Within vdW-DF-C09, rutile-type chromium(IV) oxide (remark: not the ground state) is found to have a theoretical band-gap energy of 0.00 eV.
MgLi2SiTe4 (I-42m) (-2% uniaxial strain along [100]) was studied in HSE06, where its theoretical band-gap energy equals 2.22 eV.
Within LDA, LiNbO2 (P63/mmc) (+3% uniaxial strain along [11-20], other dimensions held) is found to have a theoretical band-gap energy of 1.35 eV.
Ag1 Cd1 La1 Sb2 (#156) (shear strain of +1.5% between the [11-20] and [1-100] directions) was studied in HSE06, where its theoretical band-gap energy equals 0.52 eV.